Computed values

1. MgGa$_{2}$SiAs$_{4}$ (I-42m): r2SCAN modulus of rigidity 39.2 GPa, Young's modulus 98.9 GPa, Poisson coefficient 0.26, density 4.41 g/cm³, bulk modulus B 68.7 GPa, universal anisotropy index A^U 0.53
2. AuSbSe (C2/c): r²SCAN+rVV10 modulus of rigidity 24.4 GPa, Young's modulus 61.3 GPa, Poisson coefficient 0.25, density 8.97 g/cm³, bulk modulus B 38.2 GPa, universal anisotropy index A^U 1.6
3. Y$_{4}$MgPt intermetallic (F-43m): r2SCAN modulus of rigidity 22.8 GPa, Young's modulus 60.1 GPa, Poisson coefficient 0.32, density 5.73 g/cm³, bulk modulus B 55.8 GPa, universal anisotropy index A^U 0.04
4. TaRh (P4/mmm): r2SCAN modulus of rigidity 88.4 GPa, Young's modulus 238 GPa, Poisson coefficient 0.35, density 15.1 g/cm³, bulk modulus B 257 GPa, universal anisotropy index A^U 1.5
5. Fe$_{2}$CuAl$_{2}$ intermetallic (R-3m): r2SCAN modulus of rigidity 60.9 GPa, Young's modulus 160 GPa, Poisson coefficient 0.31, density 6.08 g/cm³, bulk modulus B 144 GPa, universal anisotropy index A^U 5.8
6. InVSbF6 (P3): r²SCAN+U+rVV10 modulus of rigidity 10.8 GPa, Young's modulus 27.9 GPa, Poisson coefficient 0.29, density 4.59 g/cm³, bulk modulus B 10.9 GPa, universal anisotropy index A^U 5.5
7. LaYRh$_{2}$In$_{4}$ intermetallic (Amm2): r2SCAN modulus of rigidity 29.1 GPa, Young's modulus 78.8 GPa, Poisson coefficient 0.35, density 8.25 g/cm³, bulk modulus B 89.1 GPa, universal anisotropy index A^U 2.8
8. La$_{3}$In$_{2}$Ga intermetallic (P-3m1): r2SCAN modulus of rigidity 23.6 GPa, Young's modulus 61.6 GPa, Poisson coefficient 0.31, density 6.69 g/cm³, bulk modulus B 52.7 GPa, universal anisotropy index A^U 2.3
9. silver bismuth telluride (Ag$_{3}$BiTe$_{3}$) (R-3): r²SCAN+rVV10 modulus of rigidity 15.0 GPa, Young's modulus 39.8 GPa, Poisson coefficient 0.33, density 7.80 g/cm³, bulk modulus B 38.5 GPa, universal anisotropy index A^U 0.47
10. SrSbS$_{3}$ (Pnma): r2SCAN modulus of rigidity 30.0 GPa, Young's modulus 76.7 GPa, Poisson coefficient 0.28, density 4.35 g/cm³, bulk modulus B 58.1 GPa, universal anisotropy index A^U 0.27
11. La$_{8}$Bi$_{3}$Te$_{4}$Se (R-3m): r²SCAN+rVV10 modulus of rigidity 30.9 GPa, Young's modulus 78.9 GPa, Poisson coefficient 0.28, density 7.10 g/cm³, bulk modulus B 58.9 GPa, universal anisotropy index A^U 2.7
12. ZrSbS$_{4}$ (C2/m): r²SCAN+rVV10 modulus of rigidity 21.7 GPa, Young's modulus 54.0 GPa, Poisson coefficient 0.24, density 4.03 g/cm³, bulk modulus B 26.2 GPa, universal anisotropy index A^U 5.0
13. Mg16AuAl12 (Cm): r2SCAN modulus of rigidity 27.0 GPa, Young's modulus 69.7 GPa, Poisson coefficient 0.29, density 2.68 g/cm³, bulk modulus B 55.9 GPa, universal anisotropy index A^U 0.32
14. TiSiAs (P4/nmm): r2SCAN modulus of rigidity 101 GPa, Young's modulus 243 GPa, Poisson coefficient 0.20, density 5.32 g/cm³, bulk modulus B 134 GPa, universal anisotropy index A^U 0.19
15. cerium cobalt silicide (Ce$_{2}$Co$_{3}$Si$_{5}$) (Ibam): r2SCAN modulus of rigidity 91.4 GPa, Young's modulus 227 GPa, Poisson coefficient 0.24, density 6.55 g/cm³, bulk modulus B 144 GPa, universal anisotropy index A^U 0.26
16. ScPdPt6 (P4/mmm): r2SCAN modulus of rigidity 83.5 GPa, Young's modulus 224 GPa, Poisson coefficient 0.34, density 17.7 g/cm³, bulk modulus B 232 GPa, universal anisotropy index A^U 0.34